First-principles data

Within r2SCAN meta-GGA, an Au atom occupying an In lattice site in ordered In0.5Al0.5P in P-4m2, #115 (remark: this charge state isn't settled) is found to have a shortest Au–P bond length, q = 0 of 2.46 Å and an Au displacement from the ideal lattice site, charge state 0 of 0.01 Å.